Computed values

At the r²SCAN level, In3Ti4Hf in P4/mmm shows a plasma frequency of 2.01 eV, a rms Fermi velocity of 2.18 ×10⁵ m/s, a resistivity times mean free path of 28.6 ×10⁻¹⁶ Ω m², a lowest plasma frequency of 1.53 eV, a highest plasma frequency of 2.20 eV and a resistivity times mean free path along best axis of 24.2 ×10⁻¹⁶ Ω m².
According to r2SCAN with spin–orbit coupling, HfZr3Co2 in Fmm2 has a magnetic anisotropy constant of 0.076 MJ/m³ and a magnetic anisotropy energy of 0.026 meV per magnetic atom.
At the r²SCAN level, V3SnAg2S6 in P-62m shows a volume of 17.7 Å³/atom.
According to r2SCAN+rVV10 shifted to the HSE06 gap, PuPbTlBr6 in P-31c has a refractive index at long wavelengths of 1.88, an electronic permittivity of 3.54, a refractive index at 589 nm of 1.92, a birefringence at long wavelengths of 0.040, a birefringence at 589 nm of 0.044 and a Abbe number of 30.
According to r2SCAN+rVV10, C14H18Cl2N2O2 in P-1 has a formation energy of -0.25 eV/atom.
At the r2SCAN+U level, NpFeAg2O6 in C2/m shows an electron density of states mass of 8.7 m_e, an effective density of conduction states at 300 K of 6.4e+20 per cm³, a distance to the next conduction band of its spin of 0.07 eV, a hole mass of 3.2 m_e, a hole density of states mass of 4.7 m_e and an effective density of valence states at 300 K of 2.6e+20 per cm³.
At the r2SCAN+rVV10 level, MgAcCsS3 in P21/m shows a field gradient Vzz (Cs) of -4.08 ×10²¹ V/m², a field gradient's asymmetry (Cs) of 0.21, a quadrupole coupling size (Cs) of 0.338 MHz, a highest NQR line (Cs) of 0.072 MHz, a field gradient Vzz (Mg) of 1.32 ×10²¹ V/m² and a field gradient's asymmetry (Mg) of 0.99.
According to r²SCAN, VPd4Cu in Pmmm has a nearest neighbours (Pd–Pd) of 2.66 Å, a nearest neighbours (Pd–Cu) of 2.70 Å and a nearest neighbours (V–Pd) of 2.70 Å.
At the r²SCAN level, PdNi5Se8 in F-43m shows a log moment slope with log volume of 8.58 and a hydrostatic bulk modulus of 92.4 GPa.
According to r²SCAN, Cd5Rh2 in Pbam has a wavelength (dip in reflectance) of 430 nm and a reflectance (dip in reflectance) of 38 %.
According to HSE, InCa6O8 in Fm-3m has a sizes of the largest moments within atomic spheres (O) of 0.17 μB.
At the r2SCAN+rVV10 level, SnAuLaS in R-3m shows an absorption of a small sphere in water (400 to 700 nm) of 17 μm²/μm³ and an absorption of a small sphere in water (700 to 1350 nm) of 7.6 μm²/μm³.
At the r2SCAN+rVV10 level, ZrBa2S4 in I4/mmm shows a nearest neighbours (Zr–S) of 2.48 Å and a nearest neighbours (Ba–S) of 3.07 Å.
At the r²SCAN level, Sn2AgPdLa in I-4m2 shows a reflectance (450 nm) of 42 %, a reflectance (550 nm) of 48 %, a reflectance (633 nm) of 48 % and a reflectance (650 nm) of 47 %.
At the r²SCAN level, AuPt2Ni3 in P4/mmm shows a magnetisation of 0.47 T and a spin polarisation at Fermi level of -66 %.
According to r2SCAN+rVV10, C10H8Cl2CoN2 in P-1 has a site moments (Co) of 2.48 μB.